First-principles data

compound	symmetry	functional	remark	alloy formation enthalpy from the Pnnm parent compounds Zr2O and Hf2O [meV/atom]
HfZrO	No. 10	MACE-MPA-0 (machine-learned potential)	doubtful	8.897